DFT results

Within r2SCAN meta-GGA, an excess Rh atom in non-crystalline Ge2As3Se5 (for q = 0, averaged over cells with only the lowest-energy site of each counted) (remark: a learned potential made the glass; charge or spin leaves the guest in some cells; the guest binds to a flaw of the glass in some cells) is found to have a Bader charge on the Rh atom of 0.04 e and a total spin magnetic moment of 1 μB. Within r2SCAN meta-GGA, Rh_i in Ta4N3 (space group I4/mmm) (defect rock salt, vacancies ordered) is found to have a Bader charge on Rh of -1.43 e, a local magnetic moment on Rh of 0 μB, a trace of the relaxation volume tensor of 16.1 Å3 and a nearest Rh–Ta separation of 2.33 Å.